DFT results

Q: What does PBEsol give for rhombohedral CdSb2PbO6 [No. 146] (remark: without LO-TO splitting)?
A: The highest optical phonon frequency at Γ is 608 cm⁻¹.